- Y2NiAlSi (Imm2): r2SCAN meta-GGA heat of formation -0.65 eV/atom
- Mg4GaAl (Amm2): r2SCAN meta-GGA heat of formation -0.03 eV/atom